First-principles data

Within DFT-LDA, TiCrV2O8 (space group C2/m) (remark: doubtful: the cell and its end members may not have kept one structure) is found to have an energy of mixing from CrVO4 and TiVO4 in the Cmcm structure of -6.285 meV/atom.